First-principles data

1. amorphous In-Ga-Zn-O (In:Ga:Zn = 2:1:3), O atom (of a hydroxyl; neighbours Zn at 2.12 Å (which has 4 O), In at 2.24 Å (6 O), In at 2.26 Å (5 O); H at 1.006 Å; 1.01 Å from the defect) at interstitial H (charge -1; as a hydroxyl; nearest metals Zn at 2.6 Å, Zn at 2.6 Å, In at 2.6 Å, In at 2.8 Å and In at 2.8 Å): LAK on r2SCAN geometries (remark: such values missed their lab check; a learned potential made the glass; it may ionize in a larger cell; metals trap two of the electrons, and in HSE06 such forms are almost never as stable as charge +1; includes a lasting rearrangement of the glass) ¹⁷O C_Q -4.10 MHz, quadrupolar asymmetry parameter ηQ 0.66
2. amorphous In-Ga-Zn-O (In:Ga:Zn = 1:4:1), Ga atom (bonded to 4 O; 3.08 Å from the defect) at interstitial H (charge -1; as H on metal; nearest metals Zn at 1.7 Å, Zn at 1.7 Å, Ga at 2.6 Å, Ga at 3.1 Å and In at 3.3 Å): LAK on r2SCAN geometries (remark: such values missed their lab check; a learned potential made the glass; usually not the lowest form at this charge) nuclear quadrupole coupling constant C_Q of ⁷¹Ga 17.7 MHz
3. monoclinic P21/c ZrO₂ co-doped with La (3.12%) and V (3.12%) on the cation sublattice, stress-free, one quasi-random Zr30LaVO64 cell: r2SCAN+rVV10 effective coordination number around La 6.6, average bond length of La 2.351 Å, effective coordination number around Zr 6.6, average bond length of Zr 2.138 Å, effective coordination number around V 4.5, average bond length of V 1.831 Å
4. gaseous BMe2Br, name: bromodimethylborane: binary-encounter-Bethe (BEB) theory on G0W0 levels//ωB97X-D3(BJ) (remark: not checked against measurements) total electron ionization cross section at 12 eV 0.396 Å², total electron ionization cross section at 15 eV 1.82 Å², total electron ionization cross section at 20 eV 4.95 Å², total electron ionization cross section at 30 eV 9.10 Å², total electron ionization cross section at 50 eV 12.2 Å², total electron ionization cross section at 70 eV 12.6 Å²
5. amorphous In-Zn oxide (In:Zn = 1:2), O atom (bonded to 3 In and 1 Zn; 3.05 Å from the defect) at an O vacancy holding two H (charge 0; as two H on metals; the missing O was bonded to 2 In and 2 Zn; nearest metals In at 2.1 Å, Zn at 2.2 Å, Zn at 2.4 Å, In at 2.8 Å and Zn at 3.0 Å): r²SCAN (remark: such values missed their lab check; a learned potential made the glass; includes a lasting rearrangement of the glass) ¹⁷O C_Q -2.80 MHz, quadrupolar asymmetry parameter ηQ 0.41
6. cubic CoAl (cobalt aluminide) (space group Pm3̄m), under a constant hydrostatic pressure of 4 GPa, in tension along [100], other stresses relaxed, stress and strain counted from the hydrostatic state: r²SCAN (remark: run without spin, though a magnetic state lies lower at the highest stress; past the first instability in r2SCAN) ε_trans along [010] at ε_axial = +57.5% -11.3 %, ε_trans along [010] at ε_axial = +60% -11.5 %, ε_trans along [010] at ε_axial = +62.5% -11.6 %, ε_trans along [010] at ε_axial = +65% -11.8 %, ε_trans along [010] at ε_axial = +67.5% -12.0 %, ε_trans along [010] at ε_axial = +70% -12.1 %
7. bilayer of MoSiGeN4 (N-Si-N-Mo-N-Ge-N from the bottom) on MoSi2N4 in AbBcBbA BaAcAaB stacking, sites lettered from the bottom, anions in capitals, strained to a common lattice: HSE06-D3(BJ) on r2SCAN+rVV10 geometries (remark: not checked against measurements) change in electrostatic potential from the bottom vacuum to the top vacuum -586.1 mV
8. SiBrCl adsorbed on Si-terminated Mo5Si3(110): r2SCAN+rVV10//rev-vdW-DF2 (remark: the same calculation in rev-vdW-DF2 missed its lab check) formation energy with HCl(g), SiH₄(g), HBr(g) and H₂(g) as reference species -2.85 eV
9. a-SiO₂ with 4.1 surface OH sites per nm², band of the antisymmetric C-H stretch of CH2 bonded to C and Si (mixed with the antisymmetric C-H stretch of CH2 bonded to two C; one mode per cell) at the reacting site after the step O-H* + O-Si(nPr)Cl2* → (O)2Si(nPr)Cl* + HCl (earlier: Si(nPr)Cl3 binds at O-H and loses Cl as HCl), 1.5 nm² cell: r2SCAN+rVV10 (remark: such values missed their lab check in r2SCAN+rVV10; one small patch, and a learned potential made the glass; the product may have lower forms) harmonic normal-mode frequency 3040 1/cm, anharmonic wavenumber estimated from a Morse potential 2910 1/cm, harmonic frequency of the deuterated isotopologue (D replacing H) 2250 1/cm
10. As substituting for Ga near the pseudomorphic In₀.₅Ga₀.₅As/InP(001) interface, 8.1 Å into the In0.5Ga0.5As from interface 1, at a site bonded to 4 As: HSE06 (remark: one site in one model) total spin magnetization in charge state +2 0.00 Bohr magnetons, shortest bond length of the As atom, to As, charge state +2 2.489 Å, IAO partial charge on As (charge state +2) 0.33 e
11. HfF₄(100) surface, ligand transfer F* + SiHCl(CH3)2 → Cl* + SiHF(CH3)2, which hands Cl to a top Hf atom (originally bonded to 6 F), 1.52 nm² cell: HSE06-D3(BJ)//r2SCAN+rVV10 (remark: r2SCAN+rVV10 missed its lab check on barriers; a more strongly bound state lies off this path) overall energy barrier, desorption included (largest energy rise from any state to any later state) 0.84 eV
12. CH2OH adsorbed on Mo(110) precovered with 3.6 PF3 per nm², 1.12 nm² cell: RPBE//rev-vdW-DF2 (remark: the same calculation in rev-vdW-DF2 missed its lab check on clean surfaces) formation energy (gas-phase references: CH₄, H₂O, H₂) 1.12 eV, coverage-induced change in adsorption energy from the clean surface (positive if weaker) -0.21 eV
13. dissociation of adsorbed AlH(CH₃)₂ into adsorbed AlH(CH₃) and CH₃ on Al-terminated RuAl(100) with 5.6 preadsorbed Cl atoms per nm², 1.07 nm² cell: optB88-vdW//rev-vdW-DF2 (remark: this method puts whole depositions too far uphill; the search may have missed a lower arrangement of the layer) ΔE_rxn (species adsorbed separately) 0.01 eV
14. amorphous HfO2 between TaN(001) electrodes with 4.8 more O per nm², Hf atom (bonded to 6 O at 1.98 to 2.60 Å; 2.7 Å from the defect's centre; 2.9 Å into the amorphous HfO2 from the electrode's outer plane) at an N vacancy (0.3 Å outside the electrode's outer plane) in a stack: PBEsol ΔSCF on r2SCAN geometries (remark: atoms' shifts narrowly missed their lab check; one small model of the interface; the stack has a lower, rebuilt form; includes a wider rearrangement of the stack; atoms move off their sites; without the defect, a final state screened by an electron from the metal, up to 1 eV under the poorly screened one; a final state screened by an electron from the metal, up to 1 eV under the poorly screened one; the frozen core made Hf's shifts 21% too large in test molecules) XPS binding-energy shift of Hf 4f from the same atom's defect-free value -0.10 eV, Hf 4f binding-energy shift excluding final-state screening, vs. the same atom with no defect 0.02 eV, final-state (screening) contribution to the Hf 4f binding energy shift relative to the same atom in the defect-free structure -0.12 eV
15. step Rh(acac)3* → Rh(CH₃C(O)CHC(CH₂)O)(acac)2* + H* on the (111) face of rhodium precovered by 3.2 C₂H₅ adsorbates per nm², 1.57 nm² cell, acac: acetylacetonate: RPBE//rev-vdW-DF2 (remark: the reactant is unbound in this method, so this means little) barrier height from the adsorbed reactant to the transition state 0.65 eV
16. gas-phase dissociation CoEt(CO)4⁺ → Co(CO)4 + C2H5⁺: ωB97M-V//ωB97X-D3(BJ) (remark: not checked against measurements; the double hybrid and the other functionals disagree) fragmentation energy at 0 K 2.23 eV